* GaIn₃Ba₃ (space group C2/m): r2SCAN meta-GGA states at the Fermi level 0.49 per eV per atom
* Ni₂YAs₂ (space group P4/nmm): r2SCAN meta-GGA states at the Fermi level 0.33 per eV per atom
* Ni2PdPtTe6 (space group R3): r2SCAN meta-GGA states at the Fermi level 0.43 per eV per atom
* InNbTaC (space group P-3m1): r2SCAN meta-GGA states at the Fermi level 0.41 per eV per atom
* Y2Pd2Al (space group C2/c): r2SCAN meta-GGA states at the Fermi level 0.59 per eV per atom
* Rh₅La₂Sb₂ (space group P4/mmm): r2SCAN meta-GGA states at the Fermi level 0.43 per eV per atom
* CrFe4 (space group Fmmm): r2SCAN meta-GGA states at the Fermi level 0.67 per eV per atom
* ZnCu₄Pd₇ (space group P-3m1): r2SCAN meta-GGA states at the Fermi level 0.38 per eV per atom
* Ga₂CuEu (space group Cmcm): r2SCAN meta-GGA states at the Fermi level 0.47 per eV per atom
* InCu₆Sc₁₂ (space group Im-3): r2SCAN meta-GGA states at the Fermi level 0.45 per eV per atom
* beta-Tb: r2SCAN meta-GGA states at the Fermi level 2.19 per eV per atom
* ThCuSi (space group P-6m2): r2SCAN meta-GGA states at the Fermi level 0.60 per eV per atom
* Ga₂Ni₆Pr₃ (space group Im-3m): r2SCAN meta-GGA states at the Fermi level 0.65 per eV per atom
* MgGaAl2 (space group P4/mmm): r2SCAN meta-GGA states at the Fermi level 0.31 per eV per atom
* EuBa₂O₄ (space group I4/mmm): r2SCAN meta-GGA states at the Fermi level 0.15 per eV per atom
* NiCuTe₃ (space group Cmc2₁): r2SCAN meta-GGA states at the Fermi level 0.48 per eV per atom